Computed values

At the PET-MAD-S 1.6 (machine-learned potential) level, NbPt4SSe9 (P3m1) (remark: doubtful: it includes the strain energy of another functional's geometry) shows a formation energy of -0.57 eV per atom.

At the HSE06 level, tetragonal Ba₂Cd₄InSi₃ (P4̄m2) shows a lowest q = 0 optical phonon frequency ν_opt (minus sign if imaginary) of 14.88 cm^-1.